Computed values

At the HSE06 level, neutral antisite Ge on the Ir sublattice (GeIr) (site 2 of 3) in ordered YIr2Ge0.5Si1.5 in #115 (pure-element reservoirs, 30-atom supercell) (remark: doubtful: it includes the strain energy of another functional's geometry) shows a formation energy E_f of 2.75 eV.
According to MACE-MPA-0+D3(BJ) (machine-learned potential), a neutral Cs vacancy in Cs2PdI2Cl4 in I4/mmm (36-atom cell, from the pure elements) has a formation energy E_f of 4.25 eV.
At the PBEsol level, the neutral Ni vacancy (VNi) in TiNbNi in #46 (pure-element reservoirs, 24-atom supercell) shows a formation energy E_f of 2.31 eV.
At the PBEsol level, neutral antisite Pt on the Al sublattice (PtAl) (site 2 of 2) in NbPt12Al3 in #123 (pure-element reservoirs, 32-atom supercell) (remark: doubtful) shows a formation energy E_f of 3.08 eV.
According to r²SCAN, neutral antisite Sn on the La sublattice (SnLa) (site 1 of 2) in La8Sn5Te in #82 (pure-element reservoirs, 28-atom supercell) has a formation energy E_f of 1.32 eV.
At the PET-OMat-S (machine-learned potential) level, the neutral Hf vacancy (Vac_Hf) (next to 12 Fe, 1 Hf and 3 V) in Hf3VFe8 in #160 (pure-element reservoirs, 36-atom supercell) shows a formation energy E_f of 3.21 eV.
At the optPBE-vdW level, neutral interstitial Sn (Sn_i) in Ca2Ir2InSn3 in #8 (pure-element reservoirs, 32-atom supercell) (remark: doubtful: it includes the strain energy of another functional's geometry) shows a formation energy E_f of 3.24 eV.
At the HSE06+D3(BJ) level, neutral antisite Te on the Br sublattice (TeBr) in SbTeBr in #12 (pure-element reservoirs, 36-atom supercell) (remark: doubtful: it includes the strain energy of another functional's geometry) shows a formation energy E_f of 1.51 eV.
According to r²SCAN+D3(BJ)-ATM, the neutral Cd vacancy (VCd) (site 4 of 5) in Cd5ZnS3Se3 in #6 (pure-element reservoirs, 24-atom supercell) has a formation energy E_f of 4.08 eV.
At the SevenNet-0 (machine-learned potential) level, the neutral Sc vacancy (VSc) (site 3 of 3) in Sc5BiSe4 in #71 (pure-element reservoirs, 30-atom supercell) shows a formation energy E_f of 0.55 eV.
According to SevenNet-l3i5+D3(BJ) (machine-learned potential), a neutral interstitial H atom (H_i) in ordered Mg2Sn1.5Ge1.5O8 in #156 (pure-element reservoirs, 26-atom supercell) has a formation energy E_f of 0.29 eV.
At the PBEsol level, neutral antisite Rh on the Al sublattice (RhAl) (8-fold site) in Rh3NiAl4 in #123 (pure-element reservoirs, 32-atom supercell) shows a formation energy E_f of 2.97 eV.
At the HSE06 level, neutral antisite Pd on the Cu sublattice (PdCu) (site 2 of 2) in Y5PdCu4 in #123 (pure-element reservoirs, 40-atom supercell) (remark: doubtful: it includes the strain energy of another functional's geometry) shows a formation energy E_f of -1.56 eV.
At the HSE06 level, a neutral Se vacancy (next to 1 Ca and 2 Th) in Rb2CaThSe4 in P2/m (32-atom cell, from the pure elements) (remark: doubtful: it includes the strain energy of another functional's geometry) shows a formation energy E_f of 4.95 eV.
According to WC, neutral interstitial Sr (Sr_i) in SrInBi2 in #123 (pure-element reservoirs, 32-atom supercell) (remark: doubtful: it includes the strain energy of another functional's geometry) has a formation energy E_f of -0.71 eV.
According to BLYP, a neutral interstitial C atom (C_i) in La2Zn5Al3 in #115 (pure-element reservoirs, 30-atom supercell) (remark: doubtful: it includes the strain energy of another functional's geometry) has a formation energy E_f of 1.30 eV.
At the PBEsol level, the neutral Sc vacancy (VSc) (13-fold site) in Sc4RuAg3 in #123 (pure-element reservoirs, 32-atom supercell) shows a formation energy E_f of 3.32 eV.
According to PBEsol, neutral antisite Fe on the Zr sublattice (FeZr) (13-fold site) in Zr6FeAl2 in #189 (pure-element reservoirs, 27-atom supercell) has a formation energy E_f of 1.47 eV.
According to r²SCAN, a neutral interstitial Cu atom (Cu_i) in Ge7C in #44 (C-rich limit, 32-atom supercell) has a formation energy E_f of 1.10 eV.
At the r²SCAN level, the neutral Zn vacancy (VZn) (next to 2 S and 2 Se) in ordered Cd0.25Zn0.75S0.75Se0.25 in #28 (pure-element reservoirs, 32-atom supercell) shows a formation energy E_f of 4.11 eV.
According to r²SCAN, the neutral Te vacancy (VTe) (next to 2 Ba and 4 Sr) in ordered Ba0.5Sr0.5Te in #123 (pure-element reservoirs, 32-atom supercell) has a formation energy E_f of 4.66 eV.
According to LDA, a neutral H interstitial in Zr3ZnIn2 in P4/mmm (24-atom cell, from the pure elements) (remark: doubtful: it includes the strain energy of another functional's geometry) has a formation energy E_f of -0.34 eV.
At the PET-OMat-S (machine-learned potential) level, a neutral Mn-on-Te antisite (6-fold site) in BaCaMnTe3 in Cmcm (36-atom cell, from the pure elements) (remark: not the ground state) shows a formation energy E_f of 5.40 eV.
At the r²SCAN+D3(BJ)-ATM level, a neutral interstitial N atom (N_i) in Sc2Ti2Sn2O in #139 (pure-element reservoirs, 35-atom supercell) shows a formation energy E_f of -1.41 eV.